r2SCAN run on InAu in P4/nmm, tetragonal (remark: doubtful) finished: crystallographic density D_x = 11.82 g/cm3